First-principles data

formula	symmetry	theory	remark	mean radius of the first coordination shell around the cobalt site [angstrom]
Ta2Co2SiGe	Pm	DFT (r2SCAN)	doubtful: the result may have an error that comes from the set-up or the analysis	2.662